First-principles data

Q: What does r2SCAN meta-GGA give for Ga3 Rh4 Sr2 Zn1 (P-4m2, #115)?
A: The shortest Rh–Ga bond length is 2.49 Å, the shortest Rh–Zn bond length is 2.50 Å and the shortest Sr–Rh bond length is 3.26 Å.

Task: estimate the r²SCAN+U result for Fe2Mo3O12 (P-1).
Answer: shortest Mo–O bond length 1.67 Å and shortest Fe–O bond length 1.93 Å

Task: estimate the r2SCAN meta-GGA result for BaPt2As2 (C2/m).
Answer: shortest Pt–As bond length 2.50 Å and shortest Ba–As bond length 3.28 Å

Q: What does r²SCAN+rVV10 give for Hf3 Rb4 S14 (C2/c, #15)?
A: The distance between nearest sulfur atoms is 2.09 Å, the shortest Hf–S bond length is 2.43 Å and the shortest Rb–S bond length is 3.25 Å.

Task: estimate the r2SCAN meta-GGA result for Al1 Co6 Y12 (Im-3, #204).
Answer: distance between nearest cobalt atoms 2.17 Å, shortest Y–Co bond length 2.73 Å and shortest Y–Al bond length 3.46 Å

Q: What does r2SCAN meta-GGA give for C3 O1 Se4 Y8 (R-3m, #166)?
A: The shortest Y–C bond length is 2.52 Å, the shortest Y–O bond length is 2.57 Å and the shortest Y–Se bond length is 2.86 Å.

Q: What does r2SCAN meta-GGA give for Ir1 Pt5 Sc6 (Cmmm, #65)?
A: The shortest Sc–Pt bond length is 2.80 Å and the shortest Sc–Ir bond length is 2.81 Å.

Q: What does r2SCAN meta-GGA give for Ti3Co4As4 (Pm)?
A: The shortest Co–As bond length is 2.28 Å and the shortest Ti–As bond length is 2.54 Å.

Task: estimate the r2SCAN meta-GGA result for Cu3 Pt2 Y1 (P6/mmm, #191).
Answer: distance between nearest copper atoms 2.55 Å, shortest Pt–Cu bond length 2.59 Å and shortest Y–Pt bond length 2.94 Å

Task: estimate the r2SCAN meta-GGA result for MgHgS2 (P3m1).
Answer: shortest Hg–S bond length 2.41 Å and shortest Mg–S bond length 2.49 Å

Q: What does r2SCAN meta-GGA give for Au1 Cs1 (Cmcm, #63)?
A: The distance between nearest gold atoms is 2.94 Å and the shortest Cs–Au bond length is 3.60 Å.

Q: What does r2SCAN meta-GGA give for Bi2 Ir3 S2 (C2/m, #12)?
A: The shortest Ir–S bond length is 2.30 Å and the shortest Ir–Bi bond length is 2.77 Å.